Calculated properties

Compound	Space group	System	Functional	Distance from C to its nearest atom (at the core, charge +1) [Å]	Löwdin charge of C (at the core, charge +1) [e]	Distance of its best site from the core's centre (charge +1) [Å]	Excess Voronoi volume of its best site in the clean core (charge +1) [%]
AlAs	F4̄3m	C on As's site at the Al core of the 30° Shockley partial, Burgers vector 1/6⟨112⟩, line along ⟨110⟩, glide plane (111), core structure: glide set, with its core atoms paired along the line, one defect per 16.1 Å of line	r2SCAN	1.93	-1.07	3.0	-0.2